First-principles data

crystal; system; method; remark; Arrhenius activation energy of the surface reaction starting from the adsorbed state at 250 °C [eV]; log10 of the first-order rate constant for reaction of the adsorbed species, in s⁻¹, at 250 °C; log kb (base 10, backward reaction, s⁻¹) at 250 °C; decadic logarithm of the reaction probability per incident molecule at 250 °C
a-HfO₂ (6.7 OH/nm²); "reaction O-H* + Hf(MeCp)2Me(OMe) → O-Hf(MeCp)2Me* + MeOH (Hf(MeCp)2Me(OMe) = methoxo(methyl)bis(methylcyclopentadienyl)hafnium) at a full inhibitor layer of acetic acid (bound by AcOH + OH* → C2H3O2* + H2O; 6.7 per nm²), less one molecule per cell,, cell footprint 1.19 nm², gas pressure set to 10 Pa"; transition-state theory on ωB97M-V//r2SCAN+rVV10; "not checked against measurements; a surface atom is drawn up, over an unknown barrier; an unconfirmed saddle; one patch of a glass that a learned potential made; with estimated vibrations"; 1.30; -1.8; 6.9; -13.2